DFT results

We ran LDA on InB2N3 (Amm2) (remark: doubtful) and found that its hole mass (harmonic mean over directions) is 0.659 m_e.
When MnNiBi2 (P-3m1) is calculated with PBE, the density of states within about 0.2 eV of the Fermi level is 0.691 states/eV per atom, the spin polarisation near the Fermi level is -31.16 % and the largest spin moment on one atom is 3.670 μB.
We ran PET-MAD-S 1.6 (machine-learned potential) on Cs2NaF3 (P-3m1) and found that its elastic constant C11 is 31.11 GPa, its elastic constant C12 is 30.56 GPa, its elastic constant C13 is 21.80 GPa, its elastic constant C33 is 47.38 GPa and its elastic constant C44 is 17.44 GPa.
We ran MACE-MPA-0 (machine-learned potential) on CrW3N4 (R-3m) (remark: doubtful: it relaxed to a cell whose proportions differ from the given one's by over 8%) and found that its formation energy is -0.1 eV/atom.
When Fe2RhCo (Cmmm) (+1.5% biaxial strain in the (100) plane, other dimensions held) is calculated with PBEsol, the mean distance to the nearest neighbour is 2.494 Å, the shortest distance from Rh to its first shell of neighbours is 2.550 Å and the longest distance from Rh to its first shell of neighbours is 2.920 Å.
We ran PET-MAD-S 1.6 (machine-learned potential) on a 2D form of GeSSe (remark: without LO-TO splitting) and found that its highest zone-center phonon frequency is 371 cm-1.
When Cu2Sc2S3Se (C2) is calculated with PBEsol, the calculated band gap is 1.1 eV.
When ErZnPb (F-43m) is calculated with LAK (remark: not the ground state), the net magnetic moment is 0.9 μB/atom.
When Sr2HfNbO6 (P4/mmm) is calculated with MACE-MPA-0 (machine-learned potential), the lowest optical phonon at the zone centre (negative if imaginary) is -44.14 cm⁻¹.
We ran LDA on ordered Cd0.875Zn0.125S (P3m1) (+1.6% biaxial strain in the (11-20) plane) and found that its volume is 24 Å³/atom.
When Ni2GeSi (Pmc21) (-1.5% uniaxial strain along [010]) is calculated with PBEsol, the lattice constant a is 3.423 Å, the lattice constant b is 5.556 Å, the lattice constant c is 5.220 Å, the density is 7.296 g/cm³, the mean distance to the nearest neighbour is 2.291 Å and the shortest distance from Si to its first shell of neighbours is 2.267 Å.
We ran SCAN on WSiO4 (Pnc2) and found that its density of states within about 0.4 eV of the Fermi level is 0.319 states/eV per atom.
When NbWO5 (I4mm) (at 6 GPa) is calculated with PBE, the density of states within about 0.2 eV of the Fermi level is 0.263 states/eV per atom.
When InScF6 (P-3m1) (on the lattice of YScF6) is calculated with PBE, the mean electron effective mass is 0.59 m_e.
When CuVSSe (Pmm2) (+1% biaxial strain in the (001) plane, other dimensions held) is calculated with PET-OMat-S (machine-learned potential), the energy relative to the unstrained cell is 1.950 meV/atom and the mean in-plane stress, positive in tension is 1.502 GPa.
When ordered Ge0.4Si0.6 (Imm2) (+0.5% uniaxial strain along [001]) is calculated with Tersoff (force field), the energy relative to the unstrained cell is 0.172 meV/atom and the uniaxial stress, positive in tension is 0.519 GPa.